Calculated properties

At the r2SCAN level, the (114) surface of V12CrSi3 [Pmmm] shows a vacuum work function of 4.01 eV. According to r2SCAN, ordered Mg0.5Cd0.5O(110) surface [#33] has a γ_surf of 1.18 J/m^2.